Task: estimate the ωB97X-D3(BJ) result for the gas-phase protonolysis TS for Ta(OH)$_{2}$I$_{3}$ + H$_{2}$O → Ta(OH)$_{3}$I$_{2}$ + HI (S = 0 pathway, step 2 of 2).
Answer: Ta–I distance (bond broken in the reaction) 4.32 Å, Mayer bond order for the tantalum–iodine bond that undergoes cleavage in the reaction 0.03, H–O distance (bond broken in the reaction) 1.29 Å, Mayer bond order for the hydrogen–oxygen bond that undergoes cleavage in the reaction 0.33, Ta-O internuclear distance for the bond formed in going from reactants to products 2.03 Å and Mayer bond index of the Ta-O bond that the reaction creates 0.78